Simulation summary

compound	symmetry	system	method	remark	net moment change per monovacancy (ΔM_vac) [μ_B]
rhombohedral LaGaO3	-	neutral oxygen vacancy defect	r²SCAN	-	0.00
TaMnIr2	No. 123	neutral iridium vacancy defect	r²SCAN	-	0.00
AgCuHgSnTe4	No. 82	neutral tellurium vacancy defect	r2SCAN+rVV10	-	0.00
V2IrB2	No. 58	neutral vanadium vacancy defect	r²SCAN	-	0.00
PbSnS2	No. 26	neutral sulfur vacancy defect	HSE06+D3	-	0.00
Ba2InSbSe5	No. 36	neutral selenium vacancy defect	r2SCAN+rVV10	-	0.00
MgHgTe2	No. 160	neutral magnesium vacancy defect	r2SCAN+rVV10	-	0.00
AgMgGaTe3	No. 8	neutral silver vacancy defect	r²SCAN	-	0.00
Ag2ZnSiTeS3	No. 8	neutral zinc vacancy defect	r2SCAN+rVV10	-	0.00
Zn2FeCr3O8	No. 166	neutral oxygen vacancy defect	r2SCAN+U	-	0.00
Bi2MgSnO6	No. 146	neutral oxygen vacancy defect	r²SCAN	-	0.00
AgInTeS	No. 24	neutral silver vacancy defect	r2SCAN+rVV10	-	0.00
Er5Rh2O12	No. 12	neutral oxygen vacancy defect	r²SCAN	4f moments left out	-2
PtAsS	No. 29	neutral sulfur vacancy defect	r²SCAN	-	0.00
Sr3Ga2O6	No. 139	neutral strontium vacancy defect	r²SCAN	-	0.00
DyPt2In	P63/mmc	neutral Dy vacancy	r²SCAN	4f moments left out	0.00